Calculated properties

With MACE-MPA-0 (machine-learned potential), we obtain for Ca2IrAgN [P4/mmm] a maximum phonon frequency at Γ (simulation cell) of 688.1 1/cm.

With r2SCAN, we obtain for In6PSb4As [C2] a maximum phonon frequency at Γ (simulation cell) of 293.8 1/cm and an energy of mixing ΔE_mix (reference states: In6PAs5 and In6PSb5, both in space group C222) of 3.830 meV per atom.

With PBEsol, we obtain for Cu3ZnO4 [P-43m] a maximum phonon frequency at Γ (simulation cell) of 474.6 1/cm and a polycrystalline Poisson's ratio ν (Hill average) of 0.429.

With r2SCAN, we obtain for MgZn3Ge4O12 [C2] a maximum phonon frequency at Γ (simulation cell) of 836.9 1/cm and an energy of mixing ΔE_mix (reference states: MgGeO3 and ZnGeO3, both in space group C2/c) of -1.556 meV per atom.